| compound | symmetry | functional | result |
|---|---|---|---|
| Y2MgIr3Ge4 | P-4m2 | r2SCAN meta-GGA | states at the Fermi level per eV per atom of its element (Y 4d) 0.58; states at the Fermi level per eV per atom of its element (Ir 5d) 0.52; states at the Fermi level per eV per atom of its element (Ge 4s) 0.023; states at the Fermi level per eV per atom of its element (Ge 4p) 0.33 |
| BaLa4Te5 | C2/m | r2SCAN+rVV10 | states at the Fermi level per eV per atom of its element (Ba 5d) 0.47; states at the Fermi level per eV per atom of its element (La 5d) 0.97; states at the Fermi level per eV per atom of its element (La 4f) 0.22; states at the Fermi level per eV per atom of its element (Te 5s) 0.003; states at the Fermi level per eV per atom of its element (Te 5p) 0.064 |
| HoFe4Al8 | I4/mmm | r2SCAN meta-GGA | states at the Fermi level per eV per atom of its element (Ho 5d) 0.51; states at the Fermi level per eV per atom of its element (Fe 3d) 0.87; states at the Fermi level per eV per atom of its element (Al 3p) 0.18 |
| YPd2In3 | Immm | r2SCAN meta-GGA | states at the Fermi level per eV per atom of its element (Y 4d) 0.74; states at the Fermi level per eV per atom of its element (Pd 4d) 0.19; states at the Fermi level per eV per atom of its element (In 5s) 0.064; states at the Fermi level per eV per atom of its element (In 5p) 0.45 |
| Y3Zn4Ga2 | C2/m | r2SCAN meta-GGA | states at the Fermi level per eV per atom of its element (Y 4d) 1.15; states at the Fermi level per eV per atom of its element (Zn 3d) 0.018; states at the Fermi level per eV per atom of its element (Ga 4s) 0.011; states at the Fermi level per eV per atom of its element (Ga 4p) 0.32 |
| Sc3VNi12 | P4/mmm | r2SCAN meta-GGA | states at the Fermi level per eV per atom of its element (Sc 3d) 0.11; states at the Fermi level per eV per atom of its element (V 3d) 0.26; states at the Fermi level per eV per atom of its element (Ni 3d) 0.51 |
| RuPt8 | I4/mmm | r2SCAN meta-GGA | states at the Fermi level per eV per atom of its element (Ru 4d) 0.91; states at the Fermi level per eV per atom of its element (Pt 5d) 0.86 |
| Hf2VPt | P4/mmm | r2SCAN meta-GGA | states at the Fermi level per eV per atom of its element (Hf 5d) 0.67; states at the Fermi level per eV per atom of its element (V 3d) 0.66; states at the Fermi level per eV per atom of its element (Pt 5d) 0.20 |
| Fe2Co3Ni2 | C2/m | r2SCAN meta-GGA | states at the Fermi level per eV per atom of its element (Fe 3d) 0.56; states at the Fermi level per eV per atom of its element (Co 3d) 0.60; states at the Fermi level per eV per atom of its element (Ni 3d) 0.67 |
| CrRh2Zn | Fm-3m | r2SCAN meta-GGA | states at the Fermi level per eV per atom of its element (Cr 3d) 0.47; states at the Fermi level per eV per atom of its element (Rh 4d) 0.43; states at the Fermi level per eV per atom of its element (Zn 3d) 0.004 |
| Ti2MnCo3 | Cmmm | r2SCAN meta-GGA | states at the Fermi level per eV per atom of its element (Ti 3d) 0.40; states at the Fermi level per eV per atom of its element (Mn 3d) 0.14; states at the Fermi level per eV per atom of its element (Co 3d) 0.12 |
| HfVCo4 | F-43m | r2SCAN meta-GGA | states at the Fermi level per eV per atom of its element (Hf 5d) 0.26; states at the Fermi level per eV per atom of its element (V 3d) 0.52; states at the Fermi level per eV per atom of its element (Co 3d) 1.01 |
| Sr4MgPd | C2/c | r2SCAN meta-GGA | states at the Fermi level per eV per atom of its element (Sr 4d) 0.82; states at the Fermi level per eV per atom of its element (Pd 4d) 0.092 |
| BaLaPd4Sn2 | P-6m2 | r2SCAN meta-GGA | states at the Fermi level per eV per atom of its element (Ba 5d) 0.50; states at the Fermi level per eV per atom of its element (La 5d) 0.63; states at the Fermi level per eV per atom of its element (La 4f) 0.081; states at the Fermi level per eV per atom of its element (Pd 4d) 0.31; states at the Fermi level per eV per atom of its element (Sn 5s) 0.034; states at the Fermi level per eV per atom of its element (Sn 5p) 0.94 |
| Y6Ag5Sn | Immm | r2SCAN meta-GGA | states at the Fermi level per eV per atom of its element (Y 4d) 0.82; states at the Fermi level per eV per atom of its element (Ag 4d) 0.056; states at the Fermi level per eV per atom of its element (Sn 5s) 0.017; states at the Fermi level per eV per atom of its element (Sn 5p) 0.33 |
| HfCoZn2 | Pmmn | r2SCAN meta-GGA | states at the Fermi level per eV per atom of its element (Hf 5d) 0.61; states at the Fermi level per eV per atom of its element (Co 3d) 0.67; states at the Fermi level per eV per atom of its element (Zn 3d) 0.013 |
| Dy2MgGe2 | P4/mbm | r2SCAN meta-GGA | states at the Fermi level per eV per atom of its element (Dy 5d) 0.44; states at the Fermi level per eV per atom of its element (Ge 4s) 0.003; states at the Fermi level per eV per atom of its element (Ge 4p) 0.13 |
| BaTiSe2S | P4/mmm | r2SCAN+rVV10 | states at the Fermi level per eV per atom of its element (Ba 5d) 0.026; states at the Fermi level per eV per atom of its element (Ti 3d) 0.39; states at the Fermi level per eV per atom of its element (Se 4p) 0.21; states at the Fermi level per eV per atom of its element (S 3p) 0.21 |
| La2Rh4SnGe3 | P-4m2 | r2SCAN meta-GGA | states at the Fermi level per eV per atom of its element (La 5d) 0.67; states at the Fermi level per eV per atom of its element (La 4f) 0.082; states at the Fermi level per eV per atom of its element (Rh 4d) 0.49; states at the Fermi level per eV per atom of its element (Sn 5s) 0.036; states at the Fermi level per eV per atom of its element (Sn 5p) 0.42; states at the Fermi level per eV per atom of its element (Ge 4s) 0.054 |
| Ta5Nb4Pt | P4/mmm | r2SCAN meta-GGA | states at the Fermi level per eV per atom of its element (Ta 5d) 0.90; states at the Fermi level per eV per atom of its element (Nb 4d) 0.98; states at the Fermi level per eV per atom of its element (Pt 5d) 0.32 |
| ZrV14W | Cmmm | r2SCAN meta-GGA | states at the Fermi level per eV per atom of its element (Zr 4d) 0.74; states at the Fermi level per eV per atom of its element (V 3d) 1.05; states at the Fermi level per eV per atom of its element (W 5d) 0.55 |
| Mg5FeRh6 | Immm | r2SCAN meta-GGA | states at the Fermi level per eV per atom of its element (Fe 3d) 0.34; states at the Fermi level per eV per atom of its element (Rh 4d) 0.58 |
| LaPd4Cu2 | I4/mmm | r2SCAN meta-GGA | states at the Fermi level per eV per atom of its element (La 5d) 0.51; states at the Fermi level per eV per atom of its element (La 4f) 0.038; states at the Fermi level per eV per atom of its element (Pd 4d) 0.21; states at the Fermi level per eV per atom of its element (Cu 3d) 0.14 |
| RuPt5 | C2/m | r2SCAN meta-GGA | states at the Fermi level per eV per atom of its element (Ru 4d) 1.78; states at the Fermi level per eV per atom of its element (Pt 5d) 1.25 |
| CaCu6Ga2 | P4/mmm | r2SCAN meta-GGA | states at the Fermi level per eV per atom of its element (Ca 3d) 0.35; states at the Fermi level per eV per atom of its element (Cu 3d) 0.10; states at the Fermi level per eV per atom of its element (Ga 4s) 0.052; states at the Fermi level per eV per atom of its element (Ga 4p) 0.52 |
| Ru2HfGa | P4/mmm | r2SCAN meta-GGA | states at the Fermi level per eV per atom of its element (Ru 4d) 0.64; states at the Fermi level per eV per atom of its element (Hf 5d) 0.35; states at the Fermi level per eV per atom of its element (Ga 4s) 0.015; states at the Fermi level per eV per atom of its element (Ga 4p) 0.17 |
| Na3PaNp2S6 | C2/m | r2SCAN meta-GGA | states at the Fermi level per eV per atom of its element (Pa 6d) 0.43; states at the Fermi level per eV per atom of its element (Pa 5f) 1.92; states at the Fermi level per eV per atom of its element (Np 6d) 0.58; states at the Fermi level per eV per atom of its element (Np 5f) 0.44; states at the Fermi level per eV per atom of its element (S 3p) 0.052 |
| Pt4CuAl3 | I4/mmm | r2SCAN meta-GGA | states at the Fermi level per eV per atom of its element (Pt 5d) 0.15; states at the Fermi level per eV per atom of its element (Cu 3d) 0.066; states at the Fermi level per eV per atom of its element (Al 3p) 0.17 |
| MnCoIrGa | F-43m | r2SCAN meta-GGA | states at the Fermi level per eV per atom of its element (Mn 3d) 0.29; states at the Fermi level per eV per atom of its element (Co 3d) 0.29; states at the Fermi level per eV per atom of its element (Ir 5d) 0.28; states at the Fermi level per eV per atom of its element (Ga 4s) 0.024; states at the Fermi level per eV per atom of its element (Ga 4p) 0.16 |
| Pd2AgBi | P4/mmm | r2SCAN meta-GGA | states at the Fermi level per eV per atom of its element (Pd 4d) 0.25; states at the Fermi level per eV per atom of its element (Ag 4d) 0.036; states at the Fermi level per eV per atom of its element (Bi 6s) 0.066; states at the Fermi level per eV per atom of its element (Bi 6p) 0.34 |
| La2Ir2Au | Immm | r2SCAN meta-GGA | states at the Fermi level per eV per atom of its element (La 5d) 0.67; states at the Fermi level per eV per atom of its element (La 4f) 0.062; states at the Fermi level per eV per atom of its element (Ir 5d) 0.39; states at the Fermi level per eV per atom of its element (Au 5d) 0.11 |
| Sc2Pt4GaSi3 | P-4m2 | r2SCAN meta-GGA | states at the Fermi level per eV per atom of its element (Sc 3d) 0.88; states at the Fermi level per eV per atom of its element (Pt 5d) 0.32; states at the Fermi level per eV per atom of its element (Ga 4s) 0.039; states at the Fermi level per eV per atom of its element (Ga 4p) 0.30; states at the Fermi level per eV per atom of its element (Si 3p) 0.36 |